DFT results

## TaCl$_{3}$ (C2/m)
SCAN results
computed band gap: 0.51 eV